Computed values

Within PBEsol, Cr$_{Sn}$ in rutile SnO$_2$ (charge state 0, 2 unpaired spins) (remark: sensitive to a small gap between the defect's levels) is found to have a force constant k of the Cr–O stretch (2 nearest O atoms) of 1.7 eV/Å² and a Cr–O stretching force constant for the 3rd to 6th nearest O atoms of 3.2 eV/Å².